First-principles data

orthorhombic Ta3WBTe4 in Ima2, No. 46, nonmagnetic calculation
functional: r2SCAN+rVV10
ρ: 9.39 g/cm3
cohesive energy (E_coh): 5.96 eV atom⁻¹
N(EF): 0.349 per eV per atom

orthorhombic NaLaTcO4 in Aem2, No. 39
functional: r²SCAN
ρ: 5.77 g/cm3
ΔE vs. competing phases: 31 meV/atom
cohesive energy (E_coh): 5.70 eV atom⁻¹

tetragonal PaRuSbAs in P4/nmm, No. 129
functional: r²SCAN
ρ: 10.61 g/cm3
cohesive energy (E_coh): 5.26 eV atom⁻¹
N(EF): 0.56 per eV per atom

tetragonal Li2BaSiSe4 in I-42m, No. 121
functional: r2SCAN+rVV10
ρ: 4.14 g/cm3
ΔE vs. competing phases: -32 meV/atom
cohesive energy (E_coh): 4.06 eV atom⁻¹
observed: density 4.16 g/cm³ (tetragonal, calculated from X-ray cell)

orthorhombic ScFe2Si2 in Pbcm, No. 57, nonmagnetic calculation
functional: r²SCAN
ρ: 5.55 g/cm3
cohesive energy (E_coh): 4.97 eV atom⁻¹
N(EF): 1.23 per eV per atom

orthorhombic FeBrCl2 in Pnnm, No. 58
functional: r2SCAN+rVV10
ρ: 3.80 g/cm3
ΔE vs. competing phases: 40 meV/atom
cohesive energy (E_coh): 3.21 eV atom⁻¹

ThNi3Ir2 in Cmmm
functional: r²SCAN
ρ: 14.45 g/cm3
cohesive energy (E_coh): 6.21 eV atom⁻¹
N(EF): 0.798 per eV per atom

tetragonal KCuWS4 in I-4, No. 82
functional: r²SCAN
ρ: 3.89 g/cm3
ΔE vs. competing phases: -6 meV/atom
cohesive energy (E_coh): 4.36 eV atom⁻¹

TaCoNi in Imma
functional: PBE
ρ: 12.92 g/cm3
ΔE vs. competing phases: 70 meV/atom
cohesive energy (E_coh): 6.21 eV atom⁻¹
N(EF): 0.90 per eV per atom

tetragonal LiMnP in P4/nmm, No. 129
functional: r²SCAN
ρ: 3.14 g/cm3
ΔE vs. competing phases: -109 meV/atom
cohesive energy (E_coh): 3.50 eV atom⁻¹
observed: density 3.05 g/cm³ (LiMnP type, measured density)

Pb2PdBr6 in P21/c
functional: r2SCAN+rVV10
ρ: 5.70 g/cm3
ΔE vs. competing phases: 61 meV/atom
cohesive energy (E_coh): 2.95 eV atom⁻¹

monoclinic Ta3Co2B4 in C2/m, No. 12
functional: PBE
ρ: 12.43 g/cm3
ΔE vs. competing phases: 39 meV/atom
cohesive energy (E_coh): 7.25 eV atom⁻¹
N(EF): 0.51 per eV per atom

BaSc2F8 in C2/m
functional: r²SCAN
ρ: 4.65 g/cm3
cohesive energy (E_coh): 5.81 eV atom⁻¹

tetragonal CaIr3In4 in P4/mmm, No. 123
functional: r²SCAN
ρ: 10.35 g/cm3
ΔE vs. competing phases: 38 meV/atom
cohesive energy (E_coh): 4.48 eV atom⁻¹
N(EF): 0.42 per eV per atom

triclinic NaC4N3 in P-1, No. 2
functional: r²SCAN
ρ: 1.51 g/cm3
ΔE vs. competing phases: 304 meV/atom
cohesive energy (E_coh): 5.62 eV atom⁻¹

cubic KB6 in Pm-3m, No. 221
functional: PBE
ρ: 2.29 g/cm3
ΔE vs. competing phases: -2 meV/atom
cohesive energy (E_coh): 5.51 eV atom⁻¹
N(EF): 0.20 per eV per atom
observed: density 2.28 g/cm³ (cubic, theoretical density)